Calculated properties

We ran r²SCAN on SrAg$_{2}$P$_{4}$O$_{12}$ in P4/nbm, #125 and found that its basal-plane hole effective mass is 3.9 m₀ and its hole effective mass along the c axis is 2.3 m₀.
When protactinium hafnium selenide (PaHfSe$_{4}$) in C2/m, #12 is calculated with r²SCAN+rVV10, the hole effective mass along the c axis is 16 m₀ and the effective hole mass parallel to b is 26 m₀.
We ran r²SCAN+rVV10 on SrLaAgSeS$_{2}$ in Cmcm, #63 and found that its hole effective mass along the a axis is 0.92 m₀, its hole effective mass along the c axis is 1.1 m₀ and its effective hole mass parallel to b is 3.9 m₀.
When CrSbI6 in C2 is calculated with r²SCAN+U+rVV10, the hole effective mass at 17° from the a* axis is 0.91 m₀, the hole band mass in a direction inclined at 17° to [001] is 2.3 m₀ and the effective hole mass parallel to b is 2.4 m₀.
When barium strontium chloride (Ba$_{3}$Sr$_{2}$Cl$_{10}$) in R$\bar{3}$m, #166 is calculated with r²SCAN+rVV10, the basal-plane hole effective mass is 2.8 m₀ and the hole effective mass along the c axis is 34 m₀.
We ran r²SCAN on BaSeO$_{3}$ in P2$_{1}$/c, #14 and found that its hole band mass in a direction inclined at 2° to [100] is 2.1 m₀, its effective hole mass parallel to b is 24 m₀ and its effective hole mass along a direction tilted 2° from the normal to the a–b plane is 39 m₀.
We ran r²SCAN on calcium hafnium vanadium oxide (CaHfV$_{2}$O$_{8}$) in I$\bar{4}$m2, #119 and found that its basal-plane hole effective mass is 3.9 m₀ and its hole effective mass along the c axis is 8.0 m₀.
We ran r²SCAN+rVV10 on potassium neptunium hafnium selenide (K$_{2}$Np$_{2}$HfSe$_{6}$) in C2/m, #12 and found that its effective hole mass parallel to b is 0.44 m₀, its hole effective mass along the a axis is 0.55 m₀ and its out-of-plane hole effective mass (⊥ ab) is 20 m₀.
When rubidium yttrium molybdenum oxide (RbYMo$_{2}$O$_{8}$) in P$\bar{3}$m1, #164 is calculated with r²SCAN, the basal-plane hole effective mass is 3.6 m₀ and the hole effective mass along the c axis is 4.7 m₀.
We ran r²SCAN+U on gallium vanadium oxide (Ga$_{2}$V$_{4}$O$_{9}$) in C2/c, #15 and found that its effective hole mass parallel to b is 4.8 m₀ and its hole effective mass along the c axis is 50 m₀.
We ran r²SCAN+rVV10 on Li2AgVS4 in P-42m and found that its basal-plane hole effective mass is 1.8 m₀ and its hole effective mass along the c axis is 1.1 m₀.
When BaSb$_{2}$S$_{4}$ in P2$_{1}$/c, #14 is calculated with r²SCAN+rVV10, the hole effective mass along the a axis is 0.90 m₀, the effective hole mass parallel to b is 2.2 m₀ and the out-of-plane hole effective mass (⊥ ab) is 9.6 m₀.
When thallium lanthanum selenide (Tl$_{5}$LaSe$_{4}$) in C2/m, #12 is calculated with r²SCAN+rVV10, the effective hole mass parallel to b is 0.22 m₀, the effective hole mass along a direction tilted 3° from the normal to the a–b plane is 0.28 m₀ and the hole band mass in a direction inclined at 3° to [100] is 2.1 m₀.
We ran r²SCAN+rVV10 on SrMg2Bi2 in P-3m1 and found that its basal-plane hole effective mass is 0.42 m₀ and its hole effective mass along the c axis is 0.48 m₀.
When strontium magnesium copper antimonide (Sr$_{3}$Mg$_{2}$Cu$_{2}$Sb$_{4}$) in P$\bar{3}$m1, #164 is calculated with r²SCAN+rVV10, the basal-plane hole effective mass is 0.17 m₀ and the hole effective mass along the c axis is 3.2 m₀.
When LuCmTe$_{3}$ in Cmcm, #63 is calculated with r²SCAN+rVV10, the hole effective mass along the c axis is 0.21 m₀, the effective hole mass parallel to b is 0.79 m₀ and the hole effective mass along the a axis is 1.1 m₀.